GeSi2 [I41/amd, tetragonal] was studied in DFT-PBEsol, where its computed E_gap equals 0.4 eV.

BeAl2Te3Se [P1] (+3% uniaxial strain along [100]) was studied in MGGAC, where its computed E_gap equals 2.6 eV.

Within vdW-DF3-opt1, Ag2BiCl6Tl [R3, rhombohedral] (+2% (0001) biaxial strain) is found to have a volume of 27 Å^3/atom.

Ge8LiMg3 [R-3m, rhombohedral] was studied in DFT-PBEsol, where its volume equals 20 Å^3/atom.

GeH3K [P21/m, monoclinic] was studied in SG4, where its bulk modulus K equals 12 GPa.

Within hybrid DFT (HSE06), AgZnZr2 [P4/mmm, tetragonal] is found to have a density of states within about 0.2 eV of the Fermi energy of 0.686 states/eV per atom and a Fermi-surface average of vF of 4.131 10⁵ m/s.

NaLi2F3 [I4/mmm] was studied in DFT-PBEsol, where its directionally averaged hole effective mass (harmonic mean) equals 1.914 m_e, its second-order elastic constant C11 equals -818.0 GPa, its second-order elastic constant C12 equals 989.4 GPa, its second-order elastic constant C13 equals 15.79 GPa and its second-order elastic constant C33 equals 93.30 GPa.

AuCaPSr [F-43m, cubic] was studied in BEEF-vdW, where its electron effective mass m* equals 0.17 m_e.

InSiTe3 [P-31m, trigonal] was studied in DFT (r2SCAN), where its computed E_gap equals 0.7 eV.

As2La3Te [Immm, orthorhombic] was studied in DFT (r2SCAN) (remark: without LO-TO splitting), where its highest phonon wavenumber at q = 0 (without LO–TO splitting) equals 170 cm-1.

Within PBEsol+DMFT, SeV2 [P4/nmm, tetragonal] is found to have a maximum dynamically screened moment of a d shell in the paramagnetic state of 0.270 μ_B, a highest instantaneous on-site magnetic moment of the d electrons of 1.904 μ_B and a QP mass enhancement of 1.304.

Within DFT (LDA), Ag5Sn [C2, monoclinic] (-1% (100) biaxial strain) is found to have a density of states within about 0.2 eV of the Fermi energy of 0.280 states/eV per atom, an energy relative to the unstrained structure of 1.505 meV/atom and a ⟨σ∥⟩ (tension positive) of -1.468 GPa.